With DD-r2SCAN, we obtain for a vacancy of O next to a vacancy of Si in α-quartz SiO2 (P3221) (in its lowest form at each charge) (remark: depends on the cell's size; not checked against measurements) a P_min (q = 0), lowest principal value of the elastic dipole tensor Pij (P > 0 for expansion) of -32.5 eV, a middle principal value of the elastic dipole tensor Pij at q = 0 (positive = expands the crystal) of -6.9 eV and a P1 in the 0 charge state (elastic dipole principal values ordered P1 ≥ P2 ≥ P3, positive for dilatation of the crystal) of 14.8 eV. With RPBE, we obtain for a Pt-vacancy complex in body-centered cubic tungsten (in the most stable geometry along its diffusion pathway) (remark: the same calculation in PBEsol missed its lab check) a lowest eigenvalue of the elastic dipole tensor (positive for lattice expansion) of -13.7 eV, an intermediate eigenvalue of the elastic dipole tensor (positive for lattice expansion) of -10.7 eV and a largest eigenvalue of the defect force-dipole tensor (positive when the defect expands the lattice) of -10.7 eV. With hybrid DFT (HSE06), we obtain for Be on Ga's site next to Ca on Ga's site in wurtzite GaN (P63mc) (in its lowest form at each charge) (remark: not checked against measurements) a P_min (q = -1, EF at VBM), lowest principal value of the elastic dipole tensor Pij (P > 0 for expansion) of 3.0 eV, an intermediate principal value of the force dipole tensor (elastic dipole, positive for dilation of the crystal) in the -1 charge state, EF at the valence band top of 4.3 eV and a largest elastic dipole eigenvalue at charge -1, Fermi energy at the valence-band maximum (positive if the lattice expands) of 5.5 eV. Calculations on Pd at an interstitial site in rutile germania (in the most stable geometry along its diffusion pathway) with DFT-PBEsol (remark: not checked against measurements) yield a P_min (q = +2, EF at VBM), lowest principal value of the elastic dipole tensor Pij (P > 0 for expansion) of 15.9 eV, an intermediate principal value of the force dipole tensor (elastic dipole, positive for dilation of the crystal) in the +2 charge state, EF at the valence band top of 25.6 eV and a largest elastic dipole eigenvalue at charge +2, Fermi energy at the valence-band maximum (positive if the lattice expands) of 40.2 eV. Calculations on Ga on Si's site next to a vacancy of Si in diamond cubic Si (Fd-3m) (in its lowest form at each charge) with DD-r2SCAN (remark: the spin is unsure) yield a P_min (q = -1, EF at VBM), lowest principal value of the elastic dipole tensor Pij (P > 0 for expansion) of -8.9 eV, an intermediate principal value of the force dipole tensor (elastic dipole, positive for dilation of the crystal) in the -1 charge state, EF at the valence band top of -2.6 eV and a largest elastic dipole eigenvalue at charge -1, Fermi energy at the valence-band maximum (positive if the lattice expands) of -2.6 eV. Calculations on a pair made of a Sc vacancy and N replacing O in C-type scandia (most favourable atomic arrangement for each defect charge) with DFT (r2SCAN) (remark: not checked against measurements) yield a P_min (q = +4, EF at VBM), lowest principal value of the elastic dipole tensor Pij (P > 0 for expansion) of 6.8 eV, an intermediate principal value of the force dipole tensor (elastic dipole, positive for dilation of the crystal) in the +4 charge state, EF at the valence band top of 12.7 eV and a largest elastic dipole eigenvalue at charge +4, Fermi energy at the valence-band maximum (positive if the lattice expands) of 18.9 eV. With DFT (r2SCAN), we obtain for a pair made of an O vacancy and Sr replacing Zr in baddeleyite (zirconium dioxide) (most favourable atomic arrangement for each defect charge) (remark: not checked against measurements) a P_min (q = 0), lowest principal value of the elastic dipole tensor Pij (P > 0 for expansion) of 6.9 eV, a middle principal value of the elastic dipole tensor Pij at q = 0 (positive = expands the crystal) of 9.8 eV and a P1 in the 0 charge state (elastic dipole principal values ordered P1 ≥ P2 ≥ P3, positive for dilatation of the crystal) of 14.8 eV. With DFT (r2SCAN), we obtain for Sc on Hf's site next to Ta on Hf's site in HfO2 (Pca21) (in its lowest form at each charge) (remark: the supercell may bias an open shell's anisotropy; not checked against measurements) a P_min (q = -1, EF at VBM), lowest principal value of the elastic dipole tensor Pij (P > 0 for expansion) of -3.4 eV, an intermediate principal value of the force dipole tensor (elastic dipole, positive for dilation of the crystal) in the -1 charge state, EF at the valence band top of 0.8 eV and a largest elastic dipole eigenvalue at charge -1, Fermi energy at the valence-band maximum (positive if the lattice expands) of 2.4 eV. With DD-r2SCAN, we obtain for a pair made of N replacing O and N replacing O in HfZrO4 (HZO) (Pc) (ordered phase of the alloy, minimum-energy defect configuration at each q) (remark: the spin is unsure; a doubtful electronic state; not checked against measurements) a P_min (q = +2, EF at VBM), lowest principal value of the elastic dipole tensor Pij (P > 0 for expansion) of 5.5 eV, an intermediate principal value of the force dipole tensor (elastic dipole, positive for dilation of the crystal) in the +2 charge state, EF at the valence band top of 8.8 eV and a largest elastic dipole eigenvalue at charge +2, Fermi energy at the valence-band maximum (positive if the lattice expands) of 16.5 eV. Calculations on a pair made of H at an interstitial site and B replacing Be in wurtzite beryllium oxide (P6_3mc) (most favourable atomic arrangement for each defect charge) with hybrid DFT (HSE06) (remark: not checked against measurements) yield a P_min (q = -2, EF at VBM), lowest principal value of the elastic dipole tensor Pij (P > 0 for expansion) of 7.3 eV, an intermediate principal value of the force dipole tensor (elastic dipole, positive for dilation of the crystal) in the -2 charge state, EF at the valence band top of 26.2 eV and a largest elastic dipole eigenvalue at charge -2, Fermi energy at the valence-band maximum (positive if the lattice expands) of 34.3 eV. With hybrid DFT (HSE06), we obtain for C on O's site next to Ge on Al's site in alpha-Al2O3 (R-3c) (in its lowest form at each charge) (remark: the supercell may bias an open shell's anisotropy; not checked against measurements) a P_min (q = 0), lowest principal value of the elastic dipole tensor Pij (P > 0 for expansion) of 7.2 eV, a middle principal value of the elastic dipole tensor Pij at q = 0 (positive = expands the crystal) of 12.3 eV and a P1 in the 0 charge state (elastic dipole principal values ordered P1 ≥ P2 ≥ P3, positive for dilatation of the crystal) of 14.1 eV. With DFT (r2SCAN), we obtain for a pair made of N replacing O and Al replacing Si in zircon (ZrSiO4) (most favourable atomic arrangement for each defect charge) (remark: the supercell may bias an open shell's anisotropy; not checked against measurements) a P_min (q = +3, EF at VBM), lowest principal value of the elastic dipole tensor Pij (P > 0 for expansion) of 0.8 eV, an intermediate principal value of the force dipole tensor (elastic dipole, positive for dilation of the crystal) in the +3 charge state, EF at the valence band top of 10.5 eV and a largest elastic dipole eigenvalue at charge +3, Fermi energy at the valence-band maximum (positive if the lattice expands) of 20.0 eV.